DFT results

At the r²SCAN+rVV10 + transition-state theory with a kT/h prefactor level, a dangling bond of O3≡Si• type near the SiO2/Si0.75Ge0.25(001) interface (Si0.75Ge0.25 strained to Si) (3.6 Å into the amorphous SiO2 from interface 2, total charge 0, reaction: Si• + H2 → Si-H + H) (remark: one path at one site in one model; the same calculation in HSE06 missed its lab check) shows a log10 of the zero-point-energy-corrected forward reaction frequency in Hz (s⁻¹) at 125 °C of 8.3 and a log10 of the zero-point-energy-corrected forward reaction frequency in Hz (s⁻¹) at 400 °C of 10.4.

According to scalar-relativistic PBE0, a free pair of neutral rhodium and lanthanum atoms (zero of energy at infinitely separated atoms, lowest electronic state obtained) (remark: not checked against measurements) has an interatomic potential at 0.8 Å of 669.9 eV, an interatomic potential at 0.9 Å of 416.1 eV, an interatomic potential at 1 Å of 253.7 eV, an interatomic potential at 1.1 Å of 153.0 eV, an interatomic potential at 1.2 Å of 91.34 eV and an interatomic potential at 1.3 Å of 53.54 eV.

At the transition-state theory on r²SCAN+rVV10 level, the reaction SiH4(g) → SiH3* + H* (dissociative adsorption) at the two atoms of one dimer (bare Si and bare Si) on clean Si(001)-2×1 with −3.0% in-plane biaxial strain (surface cell area 2.22 nm²) (remark: this method missed its lab check on barriers) shows a base-10 logarithm of the rate constant (s⁻¹) at 800 °C, with the adsorbed state as the initial state of 10.6 and a base-10 logarithm of the rate constant (s⁻¹) at 1000 °C, with the adsorbed state as the initial state of 10.9.

At the r2SCAN level, slip by 1/3[-12-10] on (10-10) in AlN (P63mc) (between atomic planes 1.79 Å apart) (remark: not checked against measurements) shows an unstable stacking fault energy γ_usf with relaxation only normal to the slip plane of 2767 mJ/m², a normalised shear displacement at the peak of the γ-line, out-of-plane relaxation only of 0.5 and a maximum restoring stress, relaxation along the plane normal only of 28.53 GPa.

According to r²SCAN+rVV10, the reaction Ru(dmbd)(CO)3 → C9H9O3Ru* + H* (by C-H scission; Ru(dmbd)(CO)3 = tricarbonyl(2,3-dimethylbutadiene)ruthenium) at a full inhibitor layer of ethanol (bound by EtOH → C2H5O* + ½ H2; 5.7 per nm²) on clean (0001) surface of ruthenium (1.57 nm² surface unit cell) (remark: an unconfirmed saddle; the inhibitors move aside, over an unknown barrier) has a TS bond length of the reacting C–H pair of 1.64 Å, a TS bond length of the reacting H–Ru pair of 2.17 Å and a TS bond length of the reacting C–Ru pair of 2.29 Å.

At the r²SCAN+rVV10//rev-vdW-DF2 level, the reaction 2 NH2* → NH3* + NH* on Mo/N-terminated β-Mo2N(001) (remark: not checked against measurements; the program warned about an electronic state) shows an energy of reaction with all species adsorbed separately of 0.11 eV.

At the PBEsol ΔSCF on r²SCAN geometries level, the P–Mg complex (PSi–MgSi) in beta-silicon nitride (charge -1, atom: P with 4 N at 1.57 to 1.68 Å, part of the defect) (remark: such values missed their lab check, which had only other elements) shows a P 2p core-level binding energy shift relative to substitutional P on the Si site in charge state +1 of -1.38 eV.

At the ωB97M-V//ωB97X-D3(BJ) level, dissociative electron attachment to gas-phase CrOCl2 yielding Cl⁻ and CrOCl (remark: not checked against measurements) shows a reaction threshold energy from thermochemistry at 0 K of -0.04 eV.

At the harmonic transition-state theory on RPBE//rev-vdW-DF2 level, AlClF2(ads) → AlF2(ads) + Cl(ads) on NiAl(110) with mixed Al/Ni termination (remark: the saddle has no imaginary mode on a rigid slab) shows a log10 kf(200 °C) in s⁻¹ of 5.9, a log10 kf(300 °C) in s⁻¹ of 7.2, a log10 kf(400 °C) in s⁻¹ of 8.0, a log10 of the reverse rate coefficient in s⁻¹ per surface site at 300 °C, for unit coverages of the reacting species of 11.4 and a base-10 logarithm of the reactive sticking coefficient at 300 °C of -0.6.

At the r²SCAN on HSE06 geometries level, a Co substitutional on Ga (CoGa) in IGZO (InGaZnO4) (#10) (Ga and Zn ordered in rows, charge +1, spin 3/2, about Cs symmetry, nucleus: Co with 5 O at 1.84 to 1.96 Å, part of the defect and with the most spin) (remark: the ground state is unsure) shows an integrated spin magnetization in the atom's Voronoi volume of 2.281 electrons.

According to RPBE//rev-vdW-DF2, an adlayer of SiF on Ni/Si-terminated NiSi(010) (axes b < a < c) (1.16 nm² cell) (remark: not checked against measurements) has an average formation energy per adsorbate at a coverage of 0.9 nm⁻², relative to gas-phase HF, SiH4 and H2 of -1.69 eV, an average formation energy per adsorbate at a coverage of 6.9 nm⁻², relative to gas-phase HF, SiH4 and H2 of -1.72 eV, an average formation energy per adsorbate at a coverage of 8.7 nm⁻², relative to gas-phase HF, SiH4 and H2 of -1.39 eV, an average formation energy per adsorbate at a coverage of 10.4 nm⁻², relative to gas-phase HF, SiH4 and H2 of -1.15 eV, an average formation energy per adsorbate at a coverage of 12.1 nm⁻², relative to gas-phase HF, SiH4 and H2 of -0.97 eV and an average formation energy per adsorbate at a coverage of 13.0 nm⁻², relative to gas-phase HF, SiH4 and H2 of -0.81 eV.

At the rev-vdW-DF2 level, the reaction Ti(NH)F4* → TiF4* + NH* on N/Ti-terminated TiN(100) (remark: this method puts whole depositions too far uphill) shows an energy of reaction with all species adsorbed separately of 0.85 eV.

According to r2SCAN, a Ga atom (bonded to 4 O; 3.24 Å from the defect) at interstitial H (charge -1; as H on metal; nearest metals Ga at 1.6 Å, Ga at 2.5 Å, Ga at 2.5 Å, In at 2.9 Å and Ga at 3.2 Å) in a-In-Ga-O (cation ratio In:Ga = 1:1) (remark: such values missed their lab check; a learned potential made the glass; usually not the lowest form at this charge; the sign means little, as η is near 1) has a C_Q(⁷¹Ga) of 31.0 MHz and an asymmetry parameter η of the electric field gradient tensor of 0.90.

According to PBEsol, Pt (Fm-3m) (remark: not checked against measurements) has a bulk ballistic conductance per unit area along [001] at 300 K of 2.19 ×10¹⁵ S/m².

According to PBE0-D3(BJ)//ωB97X-D3(BJ), the gas-phase ion-pair formation e⁻ + RuMe4 → RuMe3⁺ + CH3⁻ + e⁻ (remark: not checked against measurements) has a reaction threshold energy from thermochemistry at 0 K of 9.93 eV.

According to rev-vdW-DF2, the band of the Si-O stretch of O bonded to Hf and Si (one mode per cell) at the reacting site after the step O-H* + Hf(NEtMe)4 → O-Hf(NEtMe)3* + HNEtMe on amorphous SiO2 with 4.1 OH per nm² (1.5 nm² cell) (remark: not checked against measurements; one small patch, and a learned potential made the glass; the product may have lower forms) has a surface-normal component of the infrared intensity per cell of 230 km/mol.

According to r²SCAN+rVV10//rev-vdW-DF2, AlF-covered W(110) (1.14 nm² surface supercell) (remark: not checked against measurements) has a mean adsorption energy per adsorbate at 0.9 per nm² (negative values mean binding) of -3.21 eV, a mean adsorption energy per adsorbate at 7.0 per nm² (negative values mean binding) of -3.72 eV, a mean adsorption energy per adsorbate at 8.8 per nm² (negative values mean binding) of -3.67 eV, a mean adsorption energy per adsorbate at 10.5 per nm² (negative values mean binding) of -3.67 eV, a mean adsorption energy per adsorbate at 11.4 per nm² (negative values mean binding) of -3.65 eV and a mean adsorption energy per adsorbate at 12.3 per nm² (negative values mean binding) of -3.62 eV.

At the ωB97M-V//ωB97X-D3(BJ) level, the reactant complex of the gas-phase reaction CoCp(CO) + Si(CH3)(OSiH3)3 → Co(Si(OSiH3)3)(CH3)Cp(CO) (triplet; second reactant: a molecular model of a methyl; surface modeled: a low-k organosilicate) (remark: not checked against measurements) shows an enthalpy change from the free reactants at 298 K of -38.0 kJ mol⁻¹.

According to rev-vdW-DF2, RhH(PF3)3 on Si-terminated RhSi(011) (MnP prototype, axes b < a < c) has a net QTAIM charge on the adsorbate of -0.25 e, a ΔWF on adsorption, 1.58 nm² per adsorbate of 0.04 eV and a highest harmonic vibrational frequency of the adsorbate of 1339 cm⁻¹.

At the r²SCAN+rVV10//rev-vdW-DF2 level, the elementary step CH3C(CH2)CH3* + * → CH3C(CH2)CH2* + H* on tetragonal WSi2(112) with Si termination (remark: not checked against measurements) shows an energy of reaction with all species adsorbed separately of -0.39 eV.

At the CCSD(T) with measured sublimation enthalpies and rev-vdW-DF2's formation energy of the solid level, the reaction 3 Ir(C2H4)2Cp(g) + 5 SiH3N(CH3)2(g) → Ir3Si5(s) + 3 CpH(g) + 17/2 C2H4(g) + 5 HCN(g) + 27/2 H2(g) shows a reaction enthalpy ΔH at T = 298 K of 5.42 eV.

According to PBE0-D3(BJ)//ωB97X-D3(BJ), gas-phase WOCl4(OH2) fragmenting into WOCl3(OH2) and atomic chlorine (remark: not checked against measurements) has a D_0 of 2.62 eV.

According to scalar-relativistic r²SCAN, a free pair of neutral argon and selenium atoms (spin treatment: unrestricted, state: lowest found) has a ⟨S²⟩ at 1.8 Å of 0.00, a ⟨S²⟩ at 2 Å of 0.00, a ⟨S²⟩ at 2.2 Å of 0.00, a ⟨S²⟩ at 2.4 Å of 2.01, a ⟨S²⟩ at 2.6 Å of 2.01 and a ⟨S²⟩ at 2.8 Å of 2.01.

At the optB88-vdW//rev-vdW-DF2 level, CoCp(CO)2 adsorbed on Si-terminated CoSi2(111) precovered with 16.1 Si per nm² (1.49 nm² surface supercell) (remark: the same calculation in rev-vdW-DF2 missed its lab check on clean surfaces) shows an adsorption energy (negative values indicate binding) of -0.96 eV and a change in adsorption energy relative to the clean surface (positive = weaker binding) of 0.36 eV.